First-principles data

one-shot HSE06 on r2SCAN+rVV10 orbitals and geometries gives a free-standing HfO2 slab (parent phase: polar orthorhombic Pca21, orientation: (101), cation layers: 8) (polar axis c, with 2 H2O taken up on each face and 1 × (H⁺ taken off on the positive face and H⁺ added on the negative face) per 36 Å² cell) (remark: not checked against measurements) a surface energy σ (mean of both faces, relative to the crystal and free H2O at 0 K) of 0.2 J m-2, an excess energy over the bulk monoclinic (P21/c) polymorph and free H2O molecules at 0 K of 136.7 meV per cation, a relative energy of the parent bulk polymorph, referenced to bulk monoclinic P21/c of 71.9 meV per cation and an energy change per cell on H2O uptake, relative to the bare film (negative if favourable) of -7.736 eV. LDA on r2SCAN+rVV10 geometries gives a free-standing ZrO2 slab (parent phase: polar orthorhombic Pca21, orientation: (010), cation layers: 6) (polar axis c, 1×2 cell, bare) (remark: not checked against measurements) a surface energy σ (mean of both faces) of 1.9 J m-2, an energy with respect to the bulk monoclinic (P21/c) phase of 583.9 meV per cation, a relative energy of the parent bulk polymorph, referenced to bulk monoclinic P21/c of 40.1 meV per cation and a vacuum-level difference ΔE_vac between the two sides (absolute value) of 0.65 eV. PBEsol on r2SCAN+rVV10 geometries predicts that a free-standing (111) slab of monoclinic (P21/c) Hf0.5Zr0.5O2 with 5 cation layers (Hf and Zr in alternate planes, at +3% biaxial strain, bare) (remark: not checked against measurements) has a surface energy σ (mean of both faces, relative to the equally strained crystal) of 1.4 J m-2, an E_rel (ref. bulk m-phase, P21/c, at zero strain) of 520.4 meV per cation, an E_bulk(parent crystal, same strain) − E_bulk(monoclinic P21/c, unstrained) of 57.1 meV per cation and a vacuum-level difference ΔE_vac between the two sides (absolute value) of 0.02 eV.